Computed values

compound & symmetry & system & functional & remark & formation energy E_f [eV] \\
\hline
UFeSi & Pnma & neutral Fe antisite on the Si site, 24-atom supercell, referenced to the pure elements & PET-OMat-S (machine-learned potential) & - & 1.90 \\
La3Rh9B2Ge & P-3m1 & neutral B self-interstitial, 30-atom supercell, referenced to the pure elements & SevenNet-l3i5 (machine-learned potential) & doubtful: it relaxed to a cell whose proportions differ from the given one's by over 8% & 0.62 \\
Li2BF5 & I41/amd & neutral F vacancy (4-fold site), 32-atom supercell, referenced to the pure elements & SevenNet-l3i5 (machine-learned potential) & - & 4.83 \\
caesium sodium bismuth chloride (Cs2NaBiCl6) & Fm-3m & neutral Cl vacancy, 30-atom supercell, referenced to the pure elements & r²SCAN+D4 & - & 3.25 \\
KTiS2 & R3m & neutral K vacancy, 28-atom supercell, referenced to the pure elements & HSE06 hybrid DFT & doubtful: it includes the strain energy of another functional's geometry & 0.31 \\
Ta2Nb4As3P3 & C2 & neutral P antisite on the As site (next to 4 Nb and 2 Ta), 36-atom supercell, referenced to the pure elements & DFT (PBEsol) & - & -0.72 \\
Zr4InC2Se & P-6m2 & neutral In vacancy, 32-atom supercell, referenced to the pure elements & DFT (PBEsol) & - & 2.83 \\
HfRhNiSn & F-43m & neutral Rh antisite on the Hf site, 32-atom supercell, referenced to the pure elements & HSE06 hybrid DFT & doubtful: it includes the strain energy of another functional's geometry & 2.03 \\
MnHfAs2 & P-3m1 & neutral Mn vacancy, 32-atom cell, from the pure elements & r²SCAN+rVV10 & doubtful: it includes the strain energy of another functional's geometry & 1.44 \\
WMo3S4Se2Te2 & P3m1 & neutral Se antisite on the S site (site 1 of 4), 36-atom supercell, referenced to the pure elements & PET-MAD-S 1.6+D3(BJ) (machine-learned potential) & - & 0.46 \\
IrRh2NiAl4 & R-3m & neutral Ir vacancy, 32-atom cell, from the pure elements & r2SCAN meta-GGA & - & 1.74 \\
Ti3PtC2 & P63/mmc & neutral C self-interstitial, 48-atom supercell, referenced to the pure elements & DFT (PBEsol) & - & 0.60 \\